Crystal	Case	Functional	Remark	Result
amorphous Si3N4 with 4.3 NH2 and 4.3 NH per nm², carrying the product of Ru(tmm)(CO)3 → Ru(tmm)(CO)2* + CO	reaction Ru(tmm)(CO)2* + H2 → RuH(CO)2(tmm·H)* (and then RuC6H8O2 leaves to the gas), 1.16 nm² cell, gas at 10 Pa	transition-state theory on ωB97M-V//r²SCAN+rVV10	not checked against measurements; an upper limit; its edge-sharing tetrahedra may be unusually reactive; one patch of a glass that a learned potential made; the slab has a lower form	log10 of the site-normalised net rate (s⁻¹) at 150 °C, parallel reactions not considered -8.0; log10 of the site-normalised net rate (s⁻¹) at 250 °C, parallel reactions not considered -5.8; log10 of the site-normalised net rate (s⁻¹) at 350 °C, parallel reactions not considered -4.2; log10 of the site-normalised net rate (s⁻¹) at 450 °C, parallel reactions not considered -3.1
amorphous SiO2 surface bearing 4.1 OH groups per nm²	reaction C2H5O* + H2 → EtOH + H* at a full inhibitor layer of ethanol (bound by EtOH + OH* → C2H5O* + H2O; 3.4 per nm²), 1.45 nm² cell, gas at 10 Pa	transition-state theory on optB88-vdW//r²SCAN+rVV10	r2SCAN+rVV10 missed its lab check on layers' densities and losses; one patch of a glass that a learned potential made; the saddle covers only part of the step; the slab has a lower form	log10 of the site-normalised net rate (s⁻¹) at 150 °C, parallel reactions not considered -23.5; log10 of the site-normalised net rate (s⁻¹) at 250 °C, parallel reactions not considered -18.4; log10 of the site-normalised net rate (s⁻¹) at 350 °C, parallel reactions not considered -15.0; log10 of the site-normalised net rate (s⁻¹) at 450 °C, parallel reactions not considered -12.6
OH-terminated a-WO3 (4.1 OH/nm²) as a model for tungsten native oxide	reaction O-H* + HfCp2Cl2 → O-Hf(C5H5)Cl2* + CpH (HfCp2Cl2 = dichlorobis(cyclopentadienyl)hafnium), 1.46 nm² cell, gas at 10 Pa	transition-state theory on optB88-vdW//r²SCAN+rVV10	r2SCAN+rVV10 missed its lab check on sticking probabilities; a lower path may exist; one patch of a glass that a learned potential made; with estimated vibrations	log10 of the site-normalised net rate (s⁻¹) at 150 °C, parallel reactions not considered -3.4; log10 of the site-normalised net rate (s⁻¹) at 250 °C, parallel reactions not considered -3.1; log10 of the site-normalised net rate (s⁻¹) at 350 °C, parallel reactions not considered -3.0; log10 of the site-normalised net rate (s⁻¹) at 450 °C, parallel reactions not considered -2.9
bare Mo(110) surface	reaction Hf(MeCp)2Me(OMe) → Hf(MeCp)2Me* + OMe* (Hf(MeCp)2Me(OMe) = methoxo(methyl)bis(methylcyclopentadienyl)hafnium), 1.12 nm² cell, gas at 10 Pa	transition-state theory on optB88-vdW//r²SCAN+rVV10	r2SCAN+rVV10 missed its lab check on sticking probabilities; a higher saddle may lie on the way; crowded by its periodic images; other bonds change too; the adsorbed molecule has a nearly broken bond; the product can fall back, so it assumes a further step that takes 1 s	log10 of the site-normalised net rate (s⁻¹) at 150 °C, parallel reactions not considered 2.8; log10 of the site-normalised net rate (s⁻¹) at 250 °C, parallel reactions not considered 2.5; log10 of the site-normalised net rate (s⁻¹) at 350 °C, parallel reactions not considered 2.3; log10 of the site-normalised net rate (s⁻¹) at 450 °C, parallel reactions not considered 1.9
bare W(110)	reaction Hf(OiPr)4 → Hf(OiPr)3* + OiPr* (Hf(OiPr)4 = tetraisopropoxohafnium) at a full inhibitor layer of acetic acid (bound by AcOH → C2H3O2* + ½ H2; 7.4 per nm²), 1.48 nm² cell, gas at 10 Pa	transition-state theory on optB88-vdW//r²SCAN+rVV10	not checked against measurements; from a constrained structure, not a true saddle; the final products' energy is unknown; with estimated vibrations	log10 of the site-normalised net rate (s⁻¹) at 150 °C, parallel reactions not considered -97.4; log10 of the site-normalised net rate (s⁻¹) at 250 °C, parallel reactions not considered -79.9; log10 of the site-normalised net rate (s⁻¹) at 350 °C, parallel reactions not considered -67.9
bare Ru(0001) surface	reaction HfCl4 → HfCl3* + Cl* at a full inhibitor layer of N,N-dimethylaniline (bound by PhNMe2 → C8H10N* + ½ H2; 1.9 per nm²), 1.57 nm² cell, gas at 10 Pa	transition-state theory on rev-vdW-DF2//r²SCAN+rVV10	not checked against measurements; from a constrained structure, not a true saddle; the inhibitors move aside, over an unknown barrier; the product can fall back, so it assumes a further step that takes 1 s; the top may be a constrained point on the way into the layer; with estimated vibrations	log10 of the site-normalised net rate (s⁻¹) at 150 °C, parallel reactions not considered -17.1; log10 of the site-normalised net rate (s⁻¹) at 250 °C, parallel reactions not considered -16.4; log10 of the site-normalised net rate (s⁻¹) at 350 °C, parallel reactions not considered -15.8
TiN (100), bare	reaction HfCl4 → HfCl3* + Cl* at a full inhibitor layer of butylphosphonic acid (bound by BuPO3H2 → PC4H10O3* + ½ H2; 5.6 per nm²), 1.78 nm² cell, gas at 10 Pa	transition-state theory on optB88-vdW//r²SCAN+rVV10	not checked against measurements; from a constrained structure, not a true saddle; its electronic state is in doubt; the final products' energy is unknown; with estimated vibrations	log10 of the site-normalised net rate (s⁻¹) at 150 °C, parallel reactions not considered -90.3; log10 of the site-normalised net rate (s⁻¹) at 250 °C, parallel reactions not considered -73.3; log10 of the site-normalised net rate (s⁻¹) at 350 °C, parallel reactions not considered -61.7
amorphous HfO2 surface bearing 6.7 OH groups per nm²	reaction O-H* + MoCl5 → O-MoCl4* + HCl at a full inhibitor layer of 3-hexyne (bound by hexyne + H* → C6H11*; 2.5 per nm²), 1.19 nm² cell, gas at 10 Pa	transition-state theory on HSE06-D3(BJ)//r²SCAN+rVV10	not checked against measurements; an unconfirmed saddle; one patch of a glass that a learned potential made; the adsorbed precursor is ionized, so this holds only at about one per cell; with estimated vibrations	log10 of the site-normalised net rate (s⁻¹) at 250 °C, parallel reactions not considered 2.8; log10 of the site-normalised net rate (s⁻¹) at 400 °C, parallel reactions not considered 2.1; log10 of the site-normalised net rate (s⁻¹) at 550 °C, parallel reactions not considered 1.6
amorphous Al2O3 with 7.2 OH per nm²	reaction O-H* + Mo(PhEt)2 → O-Mo(PhEt)(PhEt·H)* (Mo(PhEt)2 = bis(ethylbenzene)molybdenum) at a full inhibitor layer of acetic acid (bound by AcOH + OH* → C2H3O2* + H2O; 5.4 per nm²), 1.11 nm² cell, gas at 10 Pa	transition-state theory on HSE06-D3(BJ)//r²SCAN+rVV10	not checked against measurements; a spectator ligand has slipped on or left its metal; an unconfirmed saddle; one patch of a glass that a learned potential made; the product can fall back, so it assumes a further step that takes 1 s; the reference layer relaxed to a lower form; the slab has a lower form; with estimated vibrations	log10 of the site-normalised net rate (s⁻¹) at 150 °C, parallel reactions not considered -55.7; log10 of the site-normalised net rate (s⁻¹) at 250 °C, parallel reactions not considered -45.5; log10 of the site-normalised net rate (s⁻¹) at 350 °C, parallel reactions not considered -39.5
bare Cu(111) surface	reaction Hf(NEtMe)4 → Hf(NEtMe)3* + NEtMe* (Hf(NEtMe)4 = tetrakis(ethylmethylamido)hafnium) at a full inhibitor layer of pyridine (bound by pyridine → C5H4N* + ½ H2; 4.7 per nm²), less one molecule per cell,, 1.48 nm² cell, gas at 10 Pa	transition-state theory on optB88-vdW//r²SCAN+rVV10	not checked against measurements; from a constrained structure, not a true saddle; the final products' energy is unknown; with estimated vibrations	log10 of the site-normalised net rate (s⁻¹) at 150 °C, parallel reactions not considered -27.5; log10 of the site-normalised net rate (s⁻¹) at 250 °C, parallel reactions not considered -23.4; log10 of the site-normalised net rate (s⁻¹) at 350 °C, parallel reactions not considered -20.5